{"formula": "orthorhombic SrZrO3", "sg": "Pnma, No. 62", "case": "temperature: 600", "xc": "hybrid DFT (HSE06)", "κL along the highest-κL direction (BTE, HSE06, 600 K) [W m⁻¹ K⁻¹]": 2.23, "Tr(κL)/3 of the isotope-pure crystal at 600 K from the phonon Boltzmann equation with HSE06 [W m⁻¹ K⁻¹]": 2.21, "Γ_4ph/Γ_total of heat-carrying modes (600 K, BTE, HSE06) [%]": 19.3, "cutoff MFP giving half of the total lattice thermal conductivity at 600 K by the BTE with the HSE06 hybrid functional [nm]": 7.6, "κph(600 K) along a from HSE06 Boltzmann transport calculations [W m⁻¹ K⁻¹]": 2.17, "κ_lat along the b axis at 600 K from the phonon Boltzmann equation in HSE06 [W m⁻¹ K⁻¹]": 2.23}
{"formula": "Mg6ZrO8", "sg": "Fm-3m, No. 225", "xc": "hybrid DFT (HSE06)", "κL along the highest-κL direction (BTE, HSE06, 600 K) [W m⁻¹ K⁻¹]": 3.97}
{"formula": "ZrTe4", "sg": "P4/mcc, No. 124", "case": "temperature: 600", "xc": "hybrid DFT (HSE06)", "remark": "without scattering by electrons; metallic, and in good metals electrons carry most of the heat; the lattice part leaves out scattering by electrons, so may be too high", "κL along the highest-κL direction (BTE, HSE06, 600 K) [W m⁻¹ K⁻¹]": 3.07, "Tr(κL)/3 of the isotope-pure crystal at 600 K from the phonon Boltzmann equation with HSE06 [W m⁻¹ K⁻¹]": 2.27, "κph(600 K) along a from HSE06 Boltzmann transport calculations [W m⁻¹ K⁻¹]": 1.84, "κ_lat along the b axis at 600 K from the phonon Boltzmann equation in HSE06 [W m⁻¹ K⁻¹]": 1.84, "κL,c (600 K, BTE, HSE06) [W m⁻¹ K⁻¹]": 3.07}
{"formula": "SrLa2O4", "sg": "Fd-3m, No. 227", "case": "temperature: 600", "xc": "hybrid DFT (HSE06)", "κL along the highest-κL direction (BTE, HSE06, 600 K) [W m⁻¹ K⁻¹]": 3.80, "Tr(κL)/3 of the isotope-pure crystal at 600 K from the phonon Boltzmann equation with HSE06 [W m⁻¹ K⁻¹]": 3.80, "Γ_4ph/Γ_total of heat-carrying modes (600 K, BTE, HSE06) [%]": 9.8, "cutoff MFP giving half of the total lattice thermal conductivity at 600 K by the BTE with the HSE06 hybrid functional [nm]": 40.6, "κph(600 K) along a from HSE06 Boltzmann transport calculations [W m⁻¹ K⁻¹]": 3.80, "κ_lat along the b axis at 600 K from the phonon Boltzmann equation in HSE06 [W m⁻¹ K⁻¹]": 3.80}
{"formula": "Ca6ZrO8", "sg": "Fm-3m, No. 225", "xc": "hybrid DFT (HSE06)", "κL along the highest-κL direction (BTE, HSE06, 600 K) [W m⁻¹ K⁻¹]": 3.52}
{"formula": "GaGeO3", "sg": "P-31m, No. 162", "case": "temperature: 600", "xc": "hybrid DFT (HSE06)", "κL along the highest-κL direction (BTE, HSE06, 600 K) [W m⁻¹ K⁻¹]": 12.60, "Tr(κL)/3 of the isotope-pure crystal at 600 K from the phonon Boltzmann equation with HSE06 [W m⁻¹ K⁻¹]": 11.43, "Γ_4ph/Γ_total of heat-carrying modes (600 K, BTE, HSE06) [%]": 6.0, "cutoff MFP giving half of the total lattice thermal conductivity at 600 K by the BTE with the HSE06 hybrid functional [nm]": 75.6, "κph(600 K) along a from HSE06 Boltzmann transport calculations [W m⁻¹ K⁻¹]": 12.60, "κ_lat along the b axis at 600 K from the phonon Boltzmann equation in HSE06 [W m⁻¹ K⁻¹]": 12.60}